DFT results

According to PET-MAD-S 1.6 (machine-learned potential), ordered Sc<sub>0.25</sub>Ga<sub>0.25</sub>Al<sub>0.5</sub>N (space group No. 6) ((010) biaxial strain, ε = +1.5%) has an energy relative to the unstrained cell of 5.716 meV/atom and a mean in-plane stress, positive in tension of 5.223 GPa.
At the PBE+D3(BJ) level, HfSSe (space group No. 156) (+0.75% [1-100] uniaxial strain) shows an energy relative to the unstrained cell of 0.466 meV/atom and a uniaxial stress, positive in tension of 0.929 GPa.
At the GGA-PBE level, trigonal Te (space group No. 152) (-0.75% [11-20] uniaxial strain) shows an energy relative to the unstrained cell of 0.134 meV/atom and a uniaxial stress, positive in tension of -0.160 GPa.
At the GGA-PBEsol level, LaYCl<sub>6</sub> (space group No. 174) ((0001) biaxial strain, ε = +2%) shows an energy relative to the unstrained cell of 1.516 meV/atom and a mean in-plane stress, positive in tension of 0.756 GPa.